m-hafnia, In at the Hf position adjacent to an O vacancy, on the O site with 3 Hf neighbours at a mean 2.08 Å, net spin 0 μB at charge +1 and 1 μB at charge 0 / r2SCAN + one-dimensional multiphonon theory with HSE06 coupling (remark: one charge is never the lowest (negative U); from an extrapolated curve; near or past the s-wave limit, so it only shows fast capture; such values missed their lab check badly, and real capture can be far faster) / direct multiphonon electron capture cross-section at room temperature, charge state +1: 5.2e-14 cm²